InAlAs2(001) with a Mg overlayer / r2SCAN / interfacial energy γ: -0.203 J/m2
cubic LaRh2(100) grown on orthorhombic MoO3(100) / r2SCAN+rVV10 / shortest interatomic distance across the interface: 2.09 Å / interface dipole potential: -3.79 eV
ε-GaSe(0001) grown on trigonal AgScSe2(10-10) / r2SCAN+rVV10 / separation work: 0.245 J/m2 / shortest interatomic distance across the interface: 3.62 Å / interface dipole potential: -0.185 eV
cubic PdCu3(100) grown on cubic CoAl(110) / r2SCAN+rVV10 / separation work: 3.62 J/m2 / shortest interatomic distance across the interface: 2.38 Å / contact potential difference Φ(PdCu3) − Φ(CoAl): -0.0717 eV